HISS run on VTl2F4 (I4/mmm), +0.8% (001) biaxial strain finished: V/N = 17.6 Å³/atom
AM05 run on MoRuP (P-62m) finished: V/N = 13.2 Å³/atom